Ni adatom on Ni/Si-terminated fluorite NiSi2(110), ideal truncation of the bulk crystal
functional: RPBE + transition-state theory with r2SCAN vibrations
remark: the same calculation in r2SCAN missed its lab check on pure metals' adatoms; which defect holds an off-stoichiometry is unsure; this ideal face wouldn't be stable in equilibrium
log10 of the surface mass-transport diffusivity δD in cm³/s at 100 °C (along [-110], stoichiometric crystal): -37.2
log10 of the surface mass-transport diffusivity δD in cm³/s at 300 °C (along [-110], stoichiometric crystal): -27.1
log10 of the surface mass-transport diffusivity δD in cm³/s at 400 °C (along [-110], stoichiometric crystal): -24.4

vacant Ir site at the Si-terminated (011) facet of IrSi (structure type MnP), bulk-truncated surface, most stable termination
functional: RPBE + transition-state theory with r2SCAN vibrations
remark: the same calculation in r2SCAN missed its lab check on pure metals' adatoms; the perfect crystal would probably distort at 0 K; a lower path may exist; the crystal distorts easily, so it may depend on the cell; may not be converged with the cell's size
log10 of the surface mass-transport diffusivity δD in cm³/s at 100 °C (along [100], stoichiometric crystal): -53.2
log10 of the surface mass-transport diffusivity δD in cm³/s at 300 °C (along [100], stoichiometric crystal): -37.4
log10 of the surface mass-transport diffusivity δD in cm³/s at 400 °C (along [100], stoichiometric crystal): -33.0